Computed values

TiTaRe2(11-26) slab in R-3m, no. 166; DFT (PBEsol); work function: 4.1 eV
ZnNiO3 in R-3, no. 148, temperature: 300; Boltzmann equation in PET-MAD, on a structure that the potential relaxed and DFT didn't; share of the lattice thermal conductivity that is tunnelling between modes at 300 K by the Boltzmann equation in a learned potential: 2.67 %; share of the heat-carrying phonons' scattering that is by four-phonon collisions at 300 K by the Boltzmann equation in a learned potential: 8.8 %; free path beyond which half of the heat is carried at 300 K by the Boltzmann equation in a learned potential: 41.0 nm; lattice thermal conductivity along a at 300 K by the Boltzmann equation in a learned potential: 11.76 W/(m K); lattice thermal conductivity along b at 300 K by the Boltzmann equation in a learned potential: 11.76 W/(m K); lattice thermal conductivity along c at 300 K by the Boltzmann equation in a learned potential: 8.16 W/(m K)
Ag3Sb3Te2 in P4/mmm; r2SCAN meta-GGA; bulk modulus: 63 GPa
Rb3O(11-20) slab in P63/mcm, no. 193; r2SCAN+rVV10; surface energy: 0.1 J/m²
Ra3Bi4O12 in Cmmm; DFT (PBEsol); calculated band gap: 0.0 eV
Ag2Sc3AsTe4 in R-3m; r2SCAN+rVV10, Reuss's bound at 300 K; Reuss bulk modulus at 300 K by r2SCAN with dispersion forces: 61.1 GPa
RuZn5 in Immm; r2SCAN meta-GGA; net moment: 0.0 μB per atom
KBaBi in F-43m, no. 216, temperature: 300; Boltzmann equation in r2SCAN; mean lattice thermal conductivity in r2SCAN at 300 K: 2.69 W/(m K); lattice thermal conductivity in its worst direction at 300 K by the Boltzmann equation in r2SCAN: 2.69 W/(m K); ratio of the best direction's lattice thermal conductivity to the worst's at 300 K by the Boltzmann equation in r2SCAN: 1.00; mean width of the phonons, as a share of their frequency, at 300 K by the Boltzmann equation in r2SCAN: 1.87 %; share of the lattice thermal conductivity that is tunnelling between modes at 300 K by the Boltzmann equation in r2SCAN: 1.24 %
MgNi3O4 in I4/mmm, no. 139; r2SCAN+U; largest atomic moment: 1.67 μB; magnetisation: 0.00 T; lead of parallel spins over the best other order: -106 meV per magnetic atom
Ba3Nb4O12 in Im-3m, no. 229, spin-orbit: if heavy; isotropic Eliashberg theory in r2SCAN; superconducting temperature by isotropic Eliashberg theory: 0.0 K
InGa2N3 in Cc; DD-r2SCANH with spin-orbit coupling; excess of the least direct gap over the band gap by DD-r2SCANH: 0.00 eV
AgAuGa2Te4 in I-4, no. 82, temperature: 300; Boltzmann equation in PET-MAD, on a structure that the potential relaxed and DFT didn't; mean width of the phonons, as a share of their frequency, at 300 K by the Boltzmann equation in a learned potential: 13.72 %
Ni2Cr2Ge2O9(01-12) slab in P-3c1, no. 165; r2SCAN meta-GGA; ionization potential: 5.6 eV
Be2In2Si2O7 in Pc, no. 7; HSE06 hybrid DFT; calculated band gap: 3.0 eV
BaPtSi2P in I4mm; DFT (PBEsol); bulk modulus: 97 GPa
V3SbO10 in P1; r2SCAN meta-GGA; bulk modulus: 124 GPa
Sr3PbO4 in I-43m, carriers: holes; HSE06 with spin-orbit coupling where it matters, at 300 K; density-of-states mass of the holes in HSE06: 0.26 mₑ
Li4CuZn2Ge2C6 in P-3m1, no. 164; r2SCAN meta-GGA; net moment: 0.0 μB per atom
Al9O12(NO2)F2 in P-1, no. 2; r2SCAN+rVV10; shear modulus: 51 GPa; Young's modulus: 126 GPa
Zr6ON2 in Pnnm, no. 58; r2SCAN meta-GGA; net moment: 0.0 μB per atom
PbReO3F3 in R3; r2SCAN+rVV10; calculated band gap: 3.9 eV
PtHg2(01-12) slab in P-3m1, no. 164; r2SCAN+rVV10; work function: 4.5 eV
LiBeSi in P63/mmc; DFT (PBEsol); bulk modulus: 70 GPa
OsTeSe in P21/c, no. 14; r2SCAN+rVV10; volume: 20 Å³ per atom
Pt2TiO6 in C2/m; r2SCAN meta-GGA; calculated band gap: 0.7 eV
HgZnGeS4 in I-4, no. 82; r2SCAN+rVV10; energy of formation: -0.5 eV per atom
Ra4Pb3Sn in Pmm2, no. 25; r2SCAN meta-GGA; net moment: 0.0 μB per atom
BiScTe3 in Pnma, no. 62, temperature: 600, bands: hse06, carriers: holes, doping: 19; perturbation theory (r2SCAN); electronic permittivity, as AMSET was given it: 12.9
CsLiZn2Te3 in P42/mmc, (211) surface; r2SCAN+rVV10; surface energy: 0.3 J/m²
CaC in C2/c, no. 15; anisotropic Eliashberg theory in r2SCAN; superconducting temperature by anisotropic Eliashberg theory in r2SCAN: 0.0 K
TiTaB2 in Pmmm; r2SCAN meta-GGA; energy of formation: -0.9 eV per atom
Tm5Pb3Ge in C2/m; r2SCAN meta-GGA (remark: 4f moments left out); net moment: 0.0 μB per atom